| crystal | space group | case | theory | remark | result |
|---|---|---|---|---|---|
| AlGeNa | P4/nmm, no. 129 | - | r²SCAN | In frozen waves, with the same functional and other k-points, the mode nearest to the one at 65 cm⁻¹ lies at 75, so that frequency is doubtful | slope of ω(P) for the highest-energy phonon 6.8 cm-1/GPa; mode Grüneisen parameter γ of the highest optical phonon 0.79; γ_min for phonon modes with ω ≥ 50 cm-1 0.79; bulk modulus 41 GPa |
| AgAl3As2Se2 | P-4m2, no. 115 | - | r²SCAN | - | single-axis rms displacement u_rms (Ag, 298 K) 0.177 Å; single-axis rms displacement u_rms (Al, 298 K) 0.097 Å; single-axis rms displacement u_rms (As, 298 K) 0.089 Å; single-axis rms displacement u_rms (Se, 298 K) 0.111 Å |
| half-Heusler PdSnTi | F-43m, no. 216 | - | r²SCAN | signs depend on the cell's orientation | ionic contribution to the electro-optic coefficient r41 -0.84 pm/V |
| Ba2Bi2O2Se3 | C2/m, no. 12 | - | r2SCAN+rVV10 | - | single-axis rms displacement u_rms (Ba, 298 K) 0.100 Å; single-axis rms displacement u_rms (Bi, 298 K) 0.101 Å; single-axis rms displacement u_rms (O, 298 K) 0.105 Å; single-axis rms displacement u_rms (Se, 298 K) 0.112 Å |
| RhHg2 | P4/mmm | - | r²SCAN | - | maximum phonon frequency 201 cm⁻¹; ⟨ω_ph⟩ 106 cm⁻¹; Debye characteristic temperature from the first moment of the phonon spectrum 204 K; maximum phonon gap 0 cm⁻¹; zero-point energy 19.8 meV atom⁻¹; heat capacity per unit mass at constant volume and 298 K 0.144 J/(g K) |
| MnSbSe4 | C2/m, no. 12 | calculated at 600 K | r2SCAN+rVV10 | - | third-order force as a percentage of the second-order force for classical thermal displacements 28; percentage share of four-phonon interactions in the scattering of heat-conducting phonons 11; percentage of lattice thermal conductivity from wave-like tunnelling 2 |
| 14H-silicon carbide | - | calculated at 300 K | r²SCAN | - | third-order force as a percentage of the second-order force for classical thermal displacements 10; percentage share of four-phonon interactions in the scattering of heat-conducting phonons 1; percentage of lattice thermal conductivity from wave-like tunnelling 1 |
| Ca2MnO6Ti | P2_1/c, no. 14 | calculated at 300 K | r2SCAN+U | - | phonon frequency at which cumulative κ_lat reaches 50% of the total 94 cm⁻¹; phonon frequency at which cumulative κ_lat reaches 90% of the total 300 cm⁻¹ |